Calculated properties

crystal  space group  case  functional  remark  E_seg per As atom (bulk → relaxed cleavage surface, negative values weaken cohesion) [eV]  relative change in relaxed work of separation with respect to the pure crystal [%]  relaxed cleavage energy (sum over both faces) [J/m^2]
silicon (Si)  Fd-3m  cleavage along a (111) plane doped with As at Si sites, As areal density 1.95 nm⁻², i.e. 1 per 4 in-plane primitive cells, uncharged cell, interlayer spacing 2.36 Å at the cut  DFT (r2SCAN)  not checked against measurements; may depend on the slab's thickness; less certain, as the guest may lift the face's reconstruction  -1.65  -17.0  2.51